{"compound": "one O dopant at a first-layer Al lattice site of the Al(111) slab", "system": "O relaxes off the site", "method": "r²SCAN+rVV10 on rescaled rev-vdW-DF2 geometries", "remark": "the same calculation in rev-vdW-DF2 missed its lab check on pure metals; metastable, as the impurity lies lower away from the site", "O_Al defect formation energy with chemical potentials from gas-phase H₂O minus H₂ for O and the elemental solid for Al [eV]": -0.93, "segregation energy ΔE_seg referenced to a like site 4.7 Å beneath the surface (negative values favour this site) [eV]": -0.43}
{"compound": "SrTiO₃-based perovskite alloy with 6 La on the Sr sublattice and 6 Al on the Ti sublattice per 8 formula units", "system": "one quasi-random cell, stress-free, space group Ama2", "method": "DD-PBE0 on r²SCAN+rVV10 geometries", "remark": "not checked against measurements", "computed band-gap energy [eV]": 4.58}
{"compound": "a-SiO₂ (4.1 F/nm²)", "system": "etch step (*O)2SiF2 + CHF3(g) → (*O)SiF3 + *OCHF2 (CHF3 breaking the Si-O back bond), at the Si that starts bonded to F at 1.56, F at 1.58, O at 1.60 and O at 1.61 Å, whose 1.61 Å bond breaks, 1.45 nm² cell", "method": "RPBE//r²SCAN+rVV10", "remark": "r2SCAN+rVV10 missed its lab check on barriers; one patch of a glass that a learned potential made; one site of one small amorphous model; the surface is metastable, as it has a lower form", "activation energy Ea with respect to the adsorbed reactant state [eV]": 2.62, "transition-state energy minus the sum of the isolated reactant energies [eV]": 2.92, "back-reaction barrier [eV]": 2.50, "overall reaction barrier, taken as the greatest climb from any state to one after it [eV]": 2.92}
{"compound": "the C54 TiSi2(001) / 3 atomic planes of Ta-terminated rock-salt TaN(111) / bcc Mo(110) junction", "system": "listed from the bottom up, matched at 6:14:16 surface cells, strained by up to 2.5%, each crystal's close-packed rows turned from the last one's by 18° then 0°, with a the shortest axis and c the longest", "method": "RPBE", "remark": "the same calculation in r2SCAN missed its lab check; an idealized interface", "work of adhesion (between the lower TiSi2 and the TaN) [J/m²]": 3.82, "work of adhesion between the TaN and the upper Mo [J m⁻²]": 5.13}